PET-MAD-S 1.6 (machine-learned potential) predicts that the (112̄0) Sc₂O surface (#164) (4.8 Å film) has a surface energy of 1.24 J/m².
PBEsol predicts that the (010) Cu₃Co surface (#12) (6.1 Å film) has a work function of 4.61 eV.
PET-MAD-S 1.6 (machine-learned potential) predicts that the (11-20) surface of V3Mo2 (R-3m) (4.2 Å film) has a surface energy of 2.92 J/m².
mBEEF gives Y3Sc3AsS5 (Cm) (remark: doubtful: it includes the strain energy of another functional's geometry) an energy of mixing from Sc6AsS5 and Y6AsS5 in the C2/m structure of 16.71 meV/atom.
TM predicts that a neutral Sb monovacancy (VSb) (site 1 of 2) in Sb₃Se₄ (#166) (49-atom cell) has a density of states within about 0.4 eV of the Fermi level of 0.306 states/eV per atom.
PBEsol predicts that the (101) surface of Zr4NiP (P4/mcc) (8.1 Å film) has a work function of 3.51 eV.
HSE06 gives a Cd-on-Sb substitution (CdSb) in Sn₂LaSb (#123) (1 in 8) a substitution energy of 0.22 eV.
PBEsol gives ZrYHCl (#160) an energy of formation of -0.79 eV per atom.
PBEsol gives the (100) Na₂FrAsS₄ surface (#121) (14.4 Å film) an ionization potential of 5.60 eV.
HSE06 predicts that a neutral P monovacancy (VP) (site 2 of 6) in AlGaIn₄P₆ (#156) (48-atom cell, from the pure elements) (remark: doubtful: it includes the strain energy of another functional's geometry) has a defect formation energy of 2.71 eV.
r2SCAN gives Zn substituting for Ag in Mo7Ag (C2/m) (1 in 4) a lattice constant a of 5.459 Å, a lattice constant b of 8.904 Å, a lattice constant c of 5.471 Å, a mean distance from the doped site to its 14 nearest neighbours of 2.895 Å and a change in volume per atom of -0.602 %.
LDA gives ordered ZnS₀.₈₇₅Se₀.₁₂₅ (#115) a theoretical widest gap near the Fermi level of 1.852 eV and a theoretical gap between filled and empty levels of 1.852 eV.
HSE12s gives Zn₄Cu₂La (#139) a density of states within about 0.4 eV of the Fermi level of 0.284 states/eV per atom.
PBEsol+DMFT gives Mn2Fe2Co (I4/mmm) a largest lasting moment of a d shell in the paramagnet of 2.083 μB and a largest instantaneous moment of a d shell of 2.489 μB.
HSE06 predicts that the (112̄0) Y₄ZnC₂Bi surface (#187) (3.6 Å film) has a work function of 2.34 eV.
rVV10 predicts that a free-standing 2D crystal of PoHgSe₂ (#12) (4 layers) (remark: doubtful: the gap is so narrow that the bands may be inverted) has a hole mass (harmonic mean over directions) of 0.970 m_e.
PET-OMat-S (machine-learned potential) predicts that neutral H in an interstitial position (Hᵢ) in ZnHf₄N₂ (#11) (28-atom cell, from the pure elements) has a defect formation energy of -0.50 eV.
HSE12s gives SnGaInPt₃La₃ (#6) a density of states within about 0.4 eV of the Fermi level of 0.495 states/eV per atom.
HSE06 predicts that a Cd-on-Al substitution (CdAl) in AlNi₂Nb (#194) (1 in 8) (remark: doubtful: it includes the strain energy of another functional's geometry) has a substitution energy of 2.13 eV.
LDA predicts that a neutral Te-on-S antisite (TeS) in a sheet of Ga₃In₃STe₅ (60-atom cell, from the pure elements) (remark: doubtful: it includes the strain energy of another functional's geometry) has a defect formation energy of 0.45 eV.
r2SCANh predicts that a Nb-on-Se substitution (NbSe) in nickel selenate (#63) (1 in 6) has a theoretical widest gap near the Fermi level of 2.224 eV, a theoretical gap between filled and empty levels of 0.440 eV, a net spin moment of the cell of 11 μB and a largest spin moment on one atom of 1.730 μB.
PBEsol gives the (100) Co₂CaP₂ surface (#129) (11.5 Å film) a density of states within about 0.2 eV of the Fermi level of 0.630 states/eV per atom.
PBEsol gives Cu₄Ag (#123) an energy of formation of 0.06 eV per atom.
r2SCAN predicts that the (001) Sn₂Pd₃Au₂ surface (#12) (19.6 Å film) has a mean distance to the nearest neighbour of 2.741 Å, a distance between the film's outermost nuclei of 18.13 Å and a shortest distance between two atoms of 2.697 Å.
r2SCAN predicts that Zn₃Cd₄MgO₈ (#156) has a theoretical gap between filled and empty levels of 0.140 eV.
HSE06 predicts that the (112̄0) BiSnIn surface (#156) (5.1 Å film) has a density of states within about 0.2 eV of the Fermi level of 0.170 states/eV per atom.
PBEsol gives PdTi₆Sb (#200) a Poisson's ratio (Hill average) of 0.297, a longitudinal speed of sound in a polycrystal of 5.838 km/s, a transverse speed of sound in a polycrystal of 3.136 km/s and an elastic Debye temperature of 411.2 K.
MS-PBEl gives the (0001) surface of Pt2AgTe3 (P-3m1) (15.5 Å film) a density of states within about 0.2 eV of the Fermi level of 0.177 states/eV per atom.
PBEsol predicts that InBa₂O₄ (#139) has a lowest optical phonon at the zone centre (negative if imaginary) of 74.74 cm⁻¹.
HSE03 gives the (001) surface of KAuCl4 (P21/c) (18.1 Å film) a theoretical smallest direct gap of 2.490 eV.
vdW-DF3-opt1 gives BiZn₃I₃ (#6) (remark: doubtful: it includes the strain energy of another functional's geometry) an energy of formation of -0.49 eV per atom.
r2SCAN predicts that a Sn-on-Sb substitution (SnSb) in PtPdSb₂ (#164) (1 in 18) has a lattice constant a of 4.131 Å, a lattice constant c of 5.615 Å, a mean distance from the doped site to its 6 nearest neighbours of 2.765 Å and a change in volume per atom of -0.152 %.